Simulation summary

According to DFT-r2SCAN, ZrCaGe2O7 (C2/c, no. 15) has an average volume per atom of 14 Å3/atom.
According to DFT-r2SCAN, a (11-2) slab of Ru-Ir compound Ru5Ir7 (Cm, no. 8) has a surface formation energy of 3.1 J m-2.